Computed values

DFT (r2SCAN) predicts that SrLaPd₄In₂ (P6̄m2) has a resistivity times mean free path along worst axis of 29.4 ×10⁻¹⁶ Ω m².
DFT (r2SCAN) predicts that Ca₉CdO₁₀ (C2/m) has a mean electron mass of 0.52 m_e.
DFT (r2SCAN) predicts that double antiperovskite Na₆OSI₂ has a volume of 24.3 Å³/atom.
DFT (r2SCAN) predicts that RhCu₁₁ (C2/m) has an elastic constant (C46) of 23.3 GPa.
r²SCAN+U+rVV10 shifted to the HSE06 gap gives MnAl₂I₆Br₂ (C2/m) a refractive index at 589 nm (at 19° from c) of 2.00, a refractive index at 589 nm (along b) of 2.03 and a refractive index at 589 nm (at 13° from a) of 2.07.
DFT (r2SCAN) predicts that BaSr2Mg2Ga2 (R-3m) has a states at the Fermi level per eV per atom of its element (Ba 5d) of 0.42, a states at the Fermi level per eV per atom of its element (Sr 4d) of 0.67, a states at the Fermi level per eV per atom of its element (Ga 4s) of 0.012 and a states at the Fermi level per eV per atom of its element (Ga 4p) of 0.62.
r²SCAN+rVV10 gives AgVP2S6 (P2/c) an elastic constant (C11) of 30.4 GPa, an elastic constant (C12) of 16.6 GPa, an elastic constant (C13) of 11.9 GPa, an elastic constant (C22) of 85.6 GPa, an elastic constant (C23) of 35.8 GPa and an elastic constant (C33) of 90.1 GPa.
DFT (r2SCAN) gives ZnInP (R-3m) a permittivity at 633 nm (ε1) of 8.2 and a permittivity at 633 nm (ε2) of 32.